DFT results

a-SiO2 (4.1 OH/nm²), (1-ethyl-1,4-cyclohexadiene)(ethylbenzene)ruthenium adsorbed, 1.45 nm² cell / HSE06-D3(BJ)//r2SCAN+rVV10 (remark: not checked against measurements; one patch of a glass that a learned potential made; the reference surface relaxed to a lower form; the slab has a lower form) / E_ads of the molecule (negative = bound): -1.35 eV